First-principles data

Crystal & Symmetry & Case & Functional & Remark & Result \\
\hline
MgMnPd6 & I4mm & (100) surface, 7.8 Å film & GGA-PBEsol & - & DOS within ~0.2 eV of EF 0.908 states/eV per atom; spin polarization ratio near the Fermi energy 3.74 %; largest atomic spin magnetic moment 4.084 μB \\
TaFeSi & Pnma & (100) surface, 6.1 Å film & PBEsol+SOC & doubtful: the result may owe much to the strain of another method's geometry & DOS within ~0.2 eV of EF 1.059 states/eV per atom; largest atomic spin magnetic moment 2.104 μB; highest atom-resolved orbital moment mL in absolute value 0.083 μB \\